First-principles data

Calculations on Ni4GeSi3 in Amm2 (-0.75% biaxial strain in the (001) plane) with r2SCAN yield an a-axis length of 3.183 Å, a cell length b of 6.218 Å, a lattice parameter c of 9.418 Å, a calculated density of 6.977 g/cm3, an average nearest-neighbor distance of 2.338 Å and a distance from nickel to the closest atom in its first coordination shell of 2.326 Å.